bixbyite indium sesquioxide in Ia-3, point defect Mo_In, charge +2, spin 1/2, on the In site with 6 O at a mean 2.19 Å, about C2 symmetry, nucleus: In with 6 O at 2.10 to 2.30 Å, 3.87 Å from the atom with the most spin, mean of 2 alike / HSE06 hybrid DFT (remark: the isotropic part lacks core polarization) / ¹¹⁵In isotropic hyperfine constant: 20.0 MHz / ¹¹⁵In dipolar hyperfine coupling T (A∥ = A_iso + 2T): 0.82 MHz